Q: What does transition-state theory with Eckart tunneling on ωB97M-V//ωB97X-D3(BJ) give for the gas-phase oxidative addition Rh(EtCp)(CO) + CH3OH → RhH(CH3O)(EtCp)(CO) (remark: this method missed its lab check on rates; may be far slower at low pressure)?
A: The log10 k_HPL at 100 °C (k in cm³/molecule/s) is -16.7, the log10 k_HPL at 200 °C (k in cm³/molecule/s) is -16.4, the log10 k_HPL at 300 °C (k in cm³/molecule/s) is -16.2 and the log10 k_HPL at 400 °C (k in cm³/molecule/s) is -16.0.

Task: estimate the r²SCAN with HSE06 band edges result for the Feᵢ defect in rhombohedral barium titanium oxide (space group R3m, rhombohedral) (with the pure elements as reservoirs) (remark: a lower state may be missing; not checked against measurements).
Answer: defect formation energy with EF halfway between the VBM and CBM 1.32 eV and energetically most favorable charge state, Fermi level halfway between VBM and CBM 3 e

Task: estimate the LAK on r²SCAN geometries result for an In atom (bonded to 5 O; 2.96 Å from the defect) at interstitial H (charge +1; as a hydroxyl; nearest metals In at 2.5 Å, In at 2.6 Å, In at 2.6 Å, In at 3.0 Å and In at 3.4 Å) in amorphous In₂O₃ (a-In₂O₃) (remark: such values missed their lab check, which had only other elements; a learned potential made the glass).
Answer: ¹¹⁵In nuclear quadrupole coupling constant (C_Q) -178 MHz

Task: estimate the LC-ωPBE-D3(BJ)/SMD//B3LYP-D4 result for the aqueous cleavage of the Sn-O bond of Sn(OH)3-OZn(OH)(H2O)2 (a cluster model of an oxide of In, Ga, Zn or Sn, such as IGZO or ITO) by H2O2 (keeping its O-O bond) (3 further explicit waters, etchant at 1 mol/L, an alternative to the lowest path found, a path on which the metal first binds the new group) (remark: this method missed its lab check; the metal has fewer neighbors than in many solids, so may react far more easily than its film; the metal may hold too few waters; ωB97M-V's barriers on metals are below measured ones; forms with a further bridge, which can be much lower, were left out).
Answer: Gibbs free energy barrier at 25 °C (largest rise from the reactants or any preceding minimum) 53.1 kJ/mol

Q: What does r2SCAN give for an O atom (bonded to 1 Ga and 2 Zn; 3.72 Å from the defect) at an O vacancy with one H 3.2 Å away (charge -1; as H on metal; the missing O was bonded to 3 In and 1 Ga; the metals nearest to the vacant site are Zn at 1.4 Å, In at 1.8 Å, In at 2.3 Å, Ga at 3.0 Å and Ga at 3.5 Å) in amorphous InGaZnO4 of low density (5.53 g/cm³) (remark: such values missed their lab check; a learned potential made the glass; metals trap two of the electrons, and in HSE06 such forms are almost never as stable as charge +1; includes a lasting rearrangement of the glass)?
A: The ¹⁷O QCC (C_Q) is 5.34 MHz and the quadrupole asymmetry parameter η is 0.31.

Q: What does ωB97M-V/C-PCM//B3LYP-D4 give for the aqueous oxidation of the Si-Si bond of Si(OH)3-SiH2PH2 (a cluster model of phosphorus-doped silicon) by peracetic acid (3 further explicit waters, etchant at 1 mol/L, multistep oxidation) (remark: this method missed its lab check; in ωB97M-V/SMD it lies below a neighboring minimum, so is no barrier from that side)?
A: The relative Gibbs energy of TS2 (hydrogen transfer, 25 °C, separated reactants as zero) is 58.3 kJ/mol.

Task: estimate the PBEsol result for polar orthorhombic (Pca21) HfO2 with Gd on 12.5% of the cation sites and compensating vacancies on 3.12% of the O sites ((111) film at 0% biaxial strain, one quasi-random Hf28Gd4O62 cell, uniform polarization reversal with the polar and spacer layers swapping roles) (remark: the same calculation in r2SCAN+rVV10 missed its lab check; real films switch at far lower fields).
Answer: forward-switching intrinsic Ec, from the steepest gradient of the energy–polarization path 9.1 MV/cm and intrinsic coercive field for backward switching, from the steepest slope of the energy path 1.9 MV/cm

Task: estimate the r2SCAN result for the (S_{Ge} + Fᵢ) complex in germanium-I (at the measured lattice, charge +1, C3v symmetry, atom: the defect's F, with 1 Ge as neighbours) (remark: the cell may be too small).
Answer: Einstein frequency along the stiffest axis (all other atoms fixed) 437 cm⁻¹, second-highest vibrational wavenumber from the single-atom partial Hessian (all other atoms frozen) 239 cm⁻¹ and single-atom vibrational frequency in the softest direction with all other atoms frozen 237 cm⁻¹

Q: What does DD-r²SCAN give for the (F_{N} + Hᵢ) complex in α-gallium mononitride (net spin 0 μB at charge +3 and 1 μB at charge +2) (remark: one charge is never the lowest (negative U); the pair isn't bound at some charges; one vibration describes it poorly; from an extrapolated curve; such values missed their lab check)?
A: The Huang–Rhys factor on the q = +2 potential energy surface, starting from the q = +3 structure is 33.

Task: estimate the PBEsol on HSE06 geometries result for interstitial Ti in diamond cubic Si (space group Fd-3m) (charge 0, spin 1, about C3v symmetry, nucleus: Si with 4 Si at 2.34 to 2.35 Å, 4.52 Å from the atom with the most spin, mean of 6 alike) (remark: the ground state is unsure; the isotropic part lacks core polarization).
Answer: ²⁹Si Fermi contact term -9.18 MHz and silicon-29 dipolar hyperfine coupling constant (A∥ − A_iso)/2 -0.11 MHz

Q: What does RPBE give for a single Ge adatom on clean TiC(100) (remark: not checked against measurements)?
A: The adsorption energy relative to the free atom (negative = bound) is -2.762 eV.

Task: estimate the DD-r²SCAN result for the Ge_{La} defect in hexagonal lanthanum(III) oxide (net spin 1 μB at charge -2 and 0 μB at charge -3) (remark: one charge is never the lowest (negative U); it has rearranged away from the named sites; the host also self-traps holes; such values missed their lab check).
Answer: vertical emission energy for radiative capture of a hole by the defect in charge state -3 3.80 eV and vertical optical ionization energy, hole to the valence band, initial charge state -2 5.68 eV

Q: What does r2SCAN give for RuSi (space group Pm-3m) (under a constant hydrostatic pressure of 4 GPa, in tension along [100], other stresses relaxed, stress and strain counted from the hydrostatic state) (remark: past the first instability in r2SCAN)?
A: The transverse strain perpendicular to the loading direction and to [010] at 8.8% tensile strain is -2.0 %, the transverse strain perpendicular to the loading direction and to [010] at 10% tensile strain is -2.4 %, the transverse strain perpendicular to the loading direction and to [010] at 10.9% tensile strain is -2.7 %, the transverse strain perpendicular to the loading direction and to [010] at 12.5% tensile strain is -3.3 % and the transverse strain perpendicular to the loading direction and to [010] at 15% tensile strain is -4.3 %.

Task: estimate the DD-PBE0 on HSE06 geometries result for B on Al's site next to Y on Al's site in wurtzite AlN (space group P63mc) (charge +1, spin 1/2, about Cs symmetry, nucleus: N with 4 Al at 1.86 to 1.89 Å, 2.92 Å from the atom with the most spin, mean of 2 alike).
Answer: isotropic ¹⁴N hfcc 3.43 MHz, axial part b of the ¹⁴N hyperfine interaction (A∥ = a_iso + 2b) 2.62 MHz, ¹⁴N NQCC -0.22 MHz and ∫(ρ↑ − ρ↓) dV over the atom's Voronoi cell 0.045 electrons

Task: estimate the LAK on r²SCAN geometries result for an In atom (bonded to 5 O; to 6 O without the defect; 2.32 Å from the defect) at an O vacancy (charge +2; the missing O was bonded to 1 In and 3 Zn; nearest metals Zn at 1.9 Å, Zn at 2.3 Å, In at 2.3 Å, Zn at 2.6 Å and Zn at 2.9 Å) in amorphous indium zinc oxide with an atomic In:Zn ratio of 1:2 (remark: such values missed their lab check, which had only other elements; a learned potential made the glass).
Answer: ¹¹⁵In nuclear quadrupole coupling constant (C_Q) -147 MHz

Task: estimate the HSE06 on r²SCAN geometries result for an O atom (bonded to 1 In, 1 Ga and 2 Zn; 3.09 Å from the defect) at interstitial H (charge +1; as a hydroxyl; nearest metals Ga at 2.4 Å, Zn at 2.5 Å, Ga at 2.7 Å, Zn at 2.8 Å and In at 2.9 Å) in a-InGaZnO (In:Ga:Zn = 1:1:2) (remark: such values missed their lab check; a learned potential made the glass).
Answer: ¹⁷O QCC (C_Q) 3.05 MHz

Q: What does r2SCAN give for B on Ge's site next to a vacancy of Si in zinc-blende SiGe (space group F-43m) (an ordered alloy, charge +1, C3v symmetry, local vibrational mode: the 4th highest of 4, 2-fold degenerate, in a phonon gap)?
A: The fraction of the mode's kinetic energy on a nearby Ge atom (3rd largest contribution among 6 such atoms) is 0.04, the squared amplitude of the normalised mass-weighted eigenvector on a nearby Ge atom (4th largest value among 6 such atoms) is 0.04, the squared amplitude of the normalised mass-weighted eigenvector on a nearby Ge atom (5th largest value among 6 such atoms) is 0.03 and the squared amplitude of the normalised mass-weighted eigenvector on a nearby Ge atom (6th largest value among 6 such atoms) is 0.03.

Task: estimate the RPBE//rev-vdW-DF2 result for the reaction Cu(iPr-amd)* → Cu* + iPr-amd* on Al-terminated θ-CuAl2(001) precovered with 5.5 C2H5 per nm² (1.83 nm² cell, iPr-amd: N,N'-diisopropylacetamidinate) (remark: the surface itself rearranges; the layer rearranges into a higher form than its reference, and a lower one may exist; an adsorbed state may be short-lived; the reactant is unbound in this method, so this means little).
Answer: energy barrier for the surface reaction from the adsorbed initial state 1.06 eV

Q: What does LAK on r²SCAN geometries give for a Ga atom (bonded to 4 O; 3.93 Å from the defect) at an O vacancy (charge +2; the missing O was bonded to 3 In and 1 Ga; nearest metals Ga at 1.8 Å, In at 2.1 Å, In at 2.1 Å, In at 2.6 Å and Ga at 3.8 Å) in amorphous indium gallium oxide with an atomic In:Ga ratio of 2:1 (remark: such values missed their lab check; a learned potential made the glass; includes a lasting rearrangement of the glass)?
A: The ⁷¹Ga NMR quadrupolar coupling parameter C_Q is 27.2 MHz.

Task: estimate the r²SCAN-D4//ωB97X-D3(BJ) result for the gas-phase protolysis SiH(CH3)3 + HBr → SiHBr(CH3)2 + CH4.
Answer: enthalpy of reaction at 298 K -106.8 kJ/mol

Task: estimate the LDA result for perovskite BaTiO3 with 1 In for Ti and 1 F for O in 8 formula units (lowest arrangement found, stress-free, space group P1, pseudocubic axes a ≤ b ≤ c) (remark: the same calculation in r2SCAN+rVV10 missed its lab check; the cell is polar, so this may be a frozen ferroelectric's response).
Answer: soft-mode frequency ωs in the a direction 134 cm⁻¹, soft phonon frequency for polarization along b 165 cm⁻¹, polar soft-mode frequency ωSM along c 160 cm⁻¹, relative contribution of the soft mode to the lattice dielectric constant along a 0.27, Δε_soft/ε_ion along b 0.13 and Δε_soft/ε_ion along c 0.15

Task: estimate the r²SCAN ΔSCF result for the (Hf_{Al} + Y_{Al}) complex in alpha-aluminium oxide (charge -1, atom: Y with 6 O at 2.08 to 2.36 Å, part of the defect) (remark: such values missed their lab check, which had only other elements).
Answer: Y 3d binding energy minus that of yttrium substituting for aluminum in charge state 0 -1.83 eV, initial-state Y 3d binding-energy shift with respect to the Y_Al defect with charge 0 -1.14 eV and Y 3d XPS shift due to final-state effects (referenced to yttrium substituting for aluminum in the 0 charge state) -0.69 eV

Task: estimate the PBEsol ΔSCF on HSE06 geometries result for a Si atom (bonded to 2 O at 1.64 to 1.66 Å, 1 Si at 2.31 Å and 1 Ge at 2.33 Å; bonded to the added O; 0.8 Å into the Si0.5Ge0.5 from the Si0.5Ge0.5/SiO2 interface at the channel's upper face) at a Si dangling bond (backed by one Ge, one O and one Si) with added OH (charge 0; 0.2 Å into the amorphous SiO2 from the Si0.5Ge0.5/SiO2 interface at the channel's upper face) in a stack of HfO₂/SiO₂ on strained Si₀.₅Ge₀.₅(001) with the in-plane lattice constant of Si (remark: atoms' shifts narrowly missed their lab check; one small model of the interface; the alloy is an ordered stand-in; the frozen core made Si's shifts 12% too large in test molecules).
Answer: Si 2p core-level shift relative to the same atom in the defect-free structure 0.46 eV, initial-state part of the defect-induced Si 2p BE shift (same atom, with vs. without the defect) 0.35 eV and contribution of final-state screening to the silicon 2p XPS shift compared with the same atom without the defect 0.11 eV

Task: estimate the r²SCAN+rVV10 result for polar orthorhombic (Pca21) Hf0.5Zr0.5O2 with Ba on 6.25% of the cation sites and compensating vacancies on 3.12% of the O sites (clamped to the polar phase's (111) plane at +2% biaxial strain, in its own lowest orientation, one quasi-random Hf15Zr15Ba2O62 cell) (remark: the best-oriented polar phase is strongly distorted).
Answer: Ba effective coordination number 7.4, average bond length of Ba 2.645 angstrom, Hf effective coordination number 6.5, average bond length of Hf 2.128 angstrom, Zr effective coordination number 6.4 and average bond length of Zr 2.146 angstrom